First-principles data

We ran PET-OMat-S (machine-learned potential) on PbSeSnTe (P3m1) and found that its mean atomic volume is 41.7 Å3/atom.

When CdZnSSe (P3m1) (-1.6% uniaxial strain along [0001]) is calculated with PET-OMat-S (machine-learned potential), the mean atomic volume is 24.7 Å3/atom.